Task: estimate the PBE+D3(BJ) result for a sheet of Bi2Te2S (R-3m) (1 layer).
Answer: CBM depth below vacuum 4.41 eV

Q: What does rev-vdW-DF2 give for Sb substituting for Se (next to 3 W) in WMoSe4 (P-6m2) (25% Sb)?
A: The unit cell dimension a is 3.273 Å, the lattice parameter c is 13.74 Å, the average distance from the impurity site to the 3 nearest atoms is 2.875 Å and the ΔV/V (per-atom volumes) is 3.391 %.

Task: estimate the MS2 result for the (10-10) surface of w-BN (6.6 Å thin film) (remark: doubtful: it includes the strain energy of another functional's geometry).
Answer: surface energy -0.08 J/m2

Task: estimate the GGA-PBEsol result for InGaAlAs3 (Imm2, no. 44).
Answer: volume per atom 24.5 Å^3/atom

Q: What does r²SCAN give for GaS (R-3m, no. 166) (remark: doubtful: it includes the strain energy of another functional's geometry)?
A: The E_f is -0.79 eV/atom.
In experiments on GaS (P63/mmc), the formation enthalpy is -209.2 kJ/mol (298 K).

Q: What does HSE06@PBE give for a neutral oxygen vacancy defect (Vac_O) (site 2 of 4) in CdInAlO4 (R3m, no. 160) (supercell of 28 atoms)?
A: The calculated maximum bandgap in the neighbourhood of the Fermi energy is 1.434 eV and the calculated highest occupied to lowest unoccupied eigenvalue gap is 0.431 eV.

Task: estimate the GGA-PBEsol result for the (11-20) surface of ordered Cd0.5Zn0.5Te (P3m1, no. 156) (11.0 Å thin film).
Answer: surface energy 0.23 J/m2

Q: What does GGA-PBE give for substitutional nitrogen on the oxygen site (N_O) (next to 2 Al) in Ga2Al2GeO8 (C2/m, no. 12) (1-in-16 replacement)?
A: The unit cell dimension a is 12.27 Å, the b-axis lattice constant is 3.025 Å, the lattice parameter c is 9.387 Å, the average distance from the impurity site to the 2 nearest atoms is 1.846 Å and the ΔV/V (per-atom volumes) is 0.937 %.